DFT results

- La2 Ni1 Pd4 Sb3 in P-4m2: r2SCAN Pd 4d PDOS per atom integrated over occupied states 9.3, occupied Pd 4d band centre relative to EF -3.40 eV, Sb 5s PDOS per atom integrated over occupied states 1.5, occupied Sb 5s band centre relative to EF -10.09 eV, Sb 5p PDOS per atom integrated over occupied states 3.5, occupied Sb 5p band centre relative to EF -3.45 eV
- BaPtP in P213: r2SCAN bare intraband plasma frequency ħω_p 1.69 eV, energy of the lowest plasmon mode 12.40 eV, αs (opaque sample) 58 %, daylight transmission at 10 nm thickness 33 %, ⟨ε2^inter⟩ (800–2500 nm) 21
- F7 Hf1 Rb1 Yb1 in Cmcm: r2SCAN main component Vzz of the EFG tensor at Rb -4.52 ×10²¹ V/m², asymmetry parameter of the electric field gradient at Rb 0.55, Rb quadrupolar coupling magnitude 14.6 MHz, highest Rb NQR frequency 7.65 MHz, main component Vzz of the EFG tensor at Hf -4.95 ×10²¹ V/m², asymmetry parameter of the electric field gradient at Hf 0.27
- Cs1 Cu1 Se4 in P212121: r2SCAN+rVV10 volume 28.6 Å^3/atom
- NiPt3Al4 in R3: r2SCAN E_f -0.99 eV atom⁻¹
- Ba4 S3 Se1 in P2/m: r2SCAN+rVV10 C44 25.9 GPa, C55 25.7 GPa, C66 16.0 GPa, C15 0.7 GPa, C25 -0.7 GPa, C35 -0.2 GPa
- Fe4 Sc1 Zn8 in I4/mmm: r2SCAN main component Vzz of the EFG tensor at Sc 3.13 ×10²¹ V/m², asymmetry parameter of the electric field gradient at Sc 0.00, Sc quadrupolar coupling magnitude 16.7 MHz, highest Sc NQR frequency 3.57 MHz, main component Vzz of the EFG tensor at Fe -8.70 ×10²¹ V/m², asymmetry parameter of the electric field gradient at Fe 0.35
- Ag1 O6 W1 Zn2 in P21/c: r2SCAN maximum sphere-projected spin moment 0.38 Bohr magnetons, relative energy of the lowest-lying non-altermagnetic spin structure (lowest altermagnet taken as zero) -26 meV per magnetic atom